Zn5Ni2CoMg2 (#127) | r2SCAN | cobalt 3d occupation number per atom: 7.9 | barycentre of the filled part of the Co 3d band referenced to the Fermi energy: -2.50 eV | nickel 3d occupation number per atom: 9.1 | barycentre of the filled part of the Ni 3d band referenced to the Fermi energy: -1.91 eV | zinc 3d occupation number per atom: 10 | barycentre of the filled part of the Zn 3d band referenced to the Fermi energy: -7.63 eV
dicesium plutonium hexachloride (#164) | r²SCAN+rVV10 | site-resolved magnetic moment (Pu): 3.85 Bohr magnetons
Zn3NaCsO4 (#8) | HSE06 | computed minimum direct band gap: 3.13 eV | computed Eg^SOC: 3.13 eV
Ti3Pt4As4 (I-42m) | r2SCAN | arsenic 4p occupation number per atom: 3.8 | mean energy of the filled arsenic 4p states measured from the valence band edge: -3.63 eV
Al14Ca11O32 (#5) | r2SCAN | electron effective mass at 17° from the c axis: 0.54 m₀ | electron m* (∥ b): 0.56 m₀ | electron mass in a direction 17° away from the perpendicular to the b–c plane: 0.57 m₀
InZnAg (#129) | r2SCAN | density of states at the Fermi level: 0.23 per eV per atom
Sr5YIn6 (Immm) | r2SCAN | stiffness coefficient c44: 32.1 GPa | stiffness coefficient c55: 7.6 GPa | stiffness coefficient c66: 26.1 GPa
In5PtIr4 (#123) | r2SCAN | perceptual lightness L*: 74 | CIE 1976 a* coordinate: 3 | CIE 1976 b* coordinate: 4 | C* value in CIELAB color space: 5
Hg2IBr (I4mm) | r²SCAN+rVV10 shifted to the HSE06 gap | refractive index n (λ → ∞): 2.57 | ε∞: 6.60 | n at 589 nm: 2.85 | static electronic birefringence: 0.804 | birefringence Δn at 589 nm: 1.144 | direct absorption edge (α = 1 μm⁻¹): 3.04 eV
YLaC (#59) | r²SCAN+rVV10 | La-site Vzz: -12.4 ×10²¹ V/m² | EFG asymmetry (La): 0.59 | magnitude of the La quadrupole coupling constant: 61.9 MHz | highest zero-field quadrupole resonance frequency of the La nuclei: 12.8 MHz | Y-site Vzz: -10.8 ×10²¹ V/m² | EFG asymmetry (Y): 0.11
Rh3LiK2F12 (#166) | r2SCAN | electron DOS mass mde: 21 m₀ | effective conduction band density of states (300 K): 2.4e+21 cm^-3 | splitting between the lowest and second-lowest conduction bands: 0.00 eV | hole effective mass: 9.1 m₀ | hole density-of-states effective mass: 9.6 m₀ | effective density of states for holes at T = 300 K: 7.5e+20 cm^-3
NiCo3Ti2 (#166) | r2SCAN | perceptual lightness L*: 81 | CIE 1976 a* coordinate: 2 | CIE 1976 b* coordinate: 1 | C* value in CIELAB color space: 2